Computed values

## Ba₂AuCu, (112̄0)-oriented film, thickness t ≈ 9 Å
PBEsol results
a-axis length: 7.878 Å
lattice parameter b: 8.465 Å
average nearest-neighbor distance: 2.897 Å
vertical distance between the top and bottom atoms: 6.755 Å

## Ag₅In [R32]
r2SCAN results
a-axis length: 5.070 Å
lattice parameter c: 14.50 Å

## RbCsAu4As2 [F222]
PBEsol results
median optical excitation energy: 1.845 eV

## NiCo₂Pt [P3m1]
EAM (force field) results
mean atomic volume: 12.0 A^3/atom

## AlSiP₃ (100) surface [Pnma], t_film = 5.9 Å
HSEsol results
remark: doubtful: the cells may differ in a second way, such as a distortion that only some of them made, so their differences needn't come from the stated change
theoretical minimum direct energy gap: 1.931 eV

## LaRhP (110) surface [I4₁md], t_film = 5.8 Å
PBEsol results
DOS within ~0.2 eV of E_F: 0.611 states/eV per atom

## Mg3CdSe4 [P-43m]
HSE06 results
theoretical energy gap: 2.97 eV

## t-HfO₂ (101) surface, t_film = 14.6 Å
HSE06 results
ionisation energy: 7.74 eV

## Sc₃ZnN [R3̄c]
MACE-MPA-0 (machine-learned potential) results
mean atomic volume: 16.9 A^3/atom

## Zr₅Te₆ [P3̄m1], Sb replacing Zr (SbZr) (site 1 of 4), 1-in-15 replacement
HISS results
DOS within ~0.4 eV of E_F: 0.410 states/eV per atom

## Zn2SSe [I-42d]
MACE-MPA-0 (machine-learned potential) results
bulk modulus B: 63 GPa

## LaIrPtGa₂ [Cmme], Zn replacing Ga (ZnGa) (5-fold site), 1-in-12 replacement
PBEsol results
substitution energy: 0.93 eV

## Pb₂CdS₃ [Cmcm]
HSE12 results
effective mass of electrons: 0.43 m₀

## MnPt₇Si₂ (100) surface [I4/mmm], t_film = 7.9 Å
r2SCAN+rVV10 results
remark: not the ground state
workfunction: 5.14 eV

## NiMoF₆ [R3̄], neutral Mo antisite on the Ni site (MoNi), 32-site supercell
r2SCANh results
theoretical maximum bandgap in the neighbourhood of the Fermi energy: 0.970 eV
theoretical occupied-unoccupied gap: 0.000 eV
net spin magnetization integrated over the cell: 0.000 Bohr magnetons
highest spin moment of any atom: 2.560 Bohr magnetons

## CoOsF6 [R-3], (11-20) surface, 5.2 Å film
PBEsol results
workfunction: 6.67 eV

## Ba₂Mg₆SiGe₂ [Amm2]
SevenNet-l3i5 (machine-learned potential) results
enthalpy of formation: -0.30 eV/atom

## MoP [P-6m2], Ru substituting for Mo, 1 in 27
r2SCAN results
a-axis length: 3.239 Å
lattice parameter c: 3.170 Å
mean distance between the dopant and its 6 nearest neighbours: 2.457 Å
relative change in mean atomic volume: -0.117 %

## Hf3Zr2Mn [Cmmm]
r2SCAN results
DOS within ~0.2 eV of E_F: 0.563 states/eV per atom

## CaLaNi₄Ge₂ (112̄0) surface [P6̄m2], t_film = 6.1 Å
r2SCAN+rVV10 results
remark: doubtful: it includes the strain energy of another functional's geometry
E_surf: 1.56 J/m^2

## NbRhP [Pnma], neutral P vacancy (VP), 24-site supercell
r2SCAN results
mean outward relaxation of the nearest neighbours around the defect: -0.073 Å
largest displacement of a host atom: 0.180 Å

## Ta₆S₁₁Br [P31m], dopants close together
HSE06+D3(BJ) results
remark: doubtful: it includes the strain energy of another functional's geometry
energy change ΔE on forming the pair from isolated defects: 0.074 eV

## Ga6AlCN6 [C2], middle pair
r2SCAN+D3(BJ)-ATM results
remark: doubtful: the moment doesn't fit the electron count, so bands are partly filled on this k-mesh
net spin magnetization integrated over the cell: 1.802 Bohr magnetons
highest spin moment of any atom: 0.342 Bohr magnetons

## Sc3SiSe [P21/m]
HSE12 results
theoretical energy gap: 0.00 eV